{"formula": "monoclinic VP2O7", "sg": "No. 4", "xc": "r2SCAN+rVV10", "largest on-site spin moment [μ_B]": 0.871}
{"formula": "tetragonal Mg2Ir5CoB2", "sg": "No. 127", "case": "neutral hydrogen interstitial (H_i), 40-atom host supercell", "xc": "r²SCAN", "density of electronic states g(E) within roughly 0.4 eV on either side of the Fermi level [states/eV per atom]": 0.362, "spin polarization near E_F [%]": -22.66, "total spin magnetic moment of the cell [μ_B]": 11.1, "largest on-site spin moment [μ_B]": 2.282}
{"formula": "orthorhombic La2Rh2Au", "sg": "No. 65", "case": "(110) slab, 7.6 Å slab", "xc": "WC", "remark": "doubtful: it includes the strain energy of another functional's geometry", "surface energy σ [J m-2]": 1.41}
{"formula": "orthorhombic Fe2GeO5", "sg": "No. 63", "xc": "HSE06", "remark": "doubtful: it includes the strain energy of another functional's geometry", "ΔH_f [eV per atom]": -1.68}
{"formula": "rhombohedral VIn3O6", "sg": "No. 146", "xc": "HSE06", "largest on-site spin moment [μ_B]": 1.860}
{"formula": "orthorhombic TiHf2NbO8", "sg": "No. 65", "case": "(100) slab, 10.1 Å slab", "xc": "PBEsol", "electron work function [eV]": 4.99}
{"formula": "tetragonal BaNiAuP", "sg": "No. 129", "case": "(101) slab, 7.3 Å slab", "xc": "r²SCAN", "surface energy σ [J m-2]": 0.75}
{"formula": "tetragonal Pd5HgSe", "sg": "No. 123", "case": "tellurium atom occupying a selenium lattice site (Te_Se), 1/4 substitution", "xc": "r²SCAN", "unit-cell parameter a [Å]": 4.055, "lattice parameter c [Å]": 7.166, "doped-site bond distance d_avg, averaged over the 8 nearest neighbours [Å]": 2.606, "ΔV_atom/V_atom [%]": 1.586}
{"formula": "hexagonal GdCuIn", "sg": "No. 189", "xc": "PBEsol", "density of electronic states g(E) within roughly 0.2 eV on either side of the Fermi level [states/eV per atom]": 0.543, "spin polarization near E_F [%]": -6.07, "largest on-site spin moment [μ_B]": 7.028}
{"formula": "V5Ir", "sg": "Cmmm", "case": "(010) surface, 18.7 Å film", "xc": "r2SCAN+SOC", "electron work function [eV]": 4.77}
{"formula": "B-V2O5", "sg": "C2/c", "case": "Cl substituting for O (site 1 of 3), 3.33% Cl", "xc": "PBEsol", "unit-cell parameter a [Å]": 12.05, "b-axis lattice constant [Å]": 4.654, "lattice parameter c [Å]": 5.348, "doped-site bond distance d_avg, averaged over the 2 nearest neighbours [Å]": 2.281, "ΔV_atom/V_atom [%]": 3.059}
{"formula": "InAlS3", "sg": "C2/m", "case": "neutral Al interstitial, 30-atom cell", "xc": "HSE06+D3(BJ)", "calculated HOMO-LUMO gap [eV]": 0.859, "total spin magnetic moment of the cell [μ_B]": 1, "largest on-site spin moment [μ_B]": 0.155}
{"formula": "monoclinic Mg5NiRh5P", "sg": "No. 12", "case": "middle impurity pair", "xc": "AM05", "remark": "doubtful: it includes the strain energy of another functional's geometry", "pair interaction energy (negative = attractive) [eV]": -0.018}
{"formula": "Sr2Ni2As2N", "sg": "C2/m", "xc": "PBEsol+DMFT", "largest lasting magnetic moment of any d shell in the paramagnetic regime [μ_B]": 0.098, "largest instantaneous d-electron local moment [μ_B]": 1.082, "quasiparticle mass enhancement 1/Z": 1.241}
{"formula": "tetragonal In6AsSb5", "sg": "No. 99", "case": "neutral indium vacancy (V_In) (next to 2 In and 4 Sb), 24-atom host supercell", "xc": "HSE06", "density of electronic states g(E) within roughly 0.4 eV on either side of the Fermi level [states/eV per atom]": 0.329}
{"formula": "LaSc5Zn4", "sg": "P4/mmm", "case": "(101) surface, 9.8 Å film", "xc": "r2SCAN+SOC", "remark": "doubtful: it includes the strain energy of another functional's geometry", "surface energy σ [J m-2]": 1.43}
{"formula": "Ca2Al2O5", "sg": "Ima2", "case": "In substituting for Ca, 1 in 8", "xc": "PBEsol", "total spin magnetic moment of the cell [μ_B]": 0.934, "largest on-site spin moment [μ_B]": 0.226}
{"formula": "trigonal RaAs2O6", "sg": "No. 162", "case": "(10-11) slab, 7.0 Å slab", "xc": "HSE06", "surface energy σ [J m-2]": 0.34}
{"formula": "Nb3AsTe3", "sg": "P63/m", "case": "Se substituting for Te, 1 in 18", "xc": "HSE06", "substitution energy E_sub [eV]": -0.64}
{"formula": "hexagonal MgTi5", "sg": "No. 187", "xc": "HSE06", "density of electronic states g(E) within roughly 0.2 eV on either side of the Fermi level [states/eV per atom]": 0.522}
{"formula": "hexagonal InBiO2", "sg": "No. 194", "case": "(10-10) slab, 5.8 Å slab", "xc": "HISS", "remark": "doubtful: it includes the strain energy of another functional's geometry", "surface energy σ [J m-2]": 0.65}
{"formula": "Y2Pd4CuGa3", "sg": "P-4m2", "case": "neutral Cu-on-Ga antisite (5-fold site), 40-atom cell, from the pure elements", "xc": "rev-vdW-DF2", "remark": "doubtful: it includes the strain energy of another functional's geometry", "formation enthalpy [eV]": 1.09}
{"formula": "CaPtAl", "case": "(100)-cut slab, ~7 Å thick, outermost Al replaced by Sn", "xc": "HISS+SOC", "density of electronic states g(E) within roughly 0.2 eV on either side of the Fermi level [states/eV per atom]": 0.301}
{"formula": "chalcopyrite CuBSe2", "case": "(110) slab, 7.4 Å slab", "xc": "TASK", "CBM depth below vacuum [eV]": 3.39}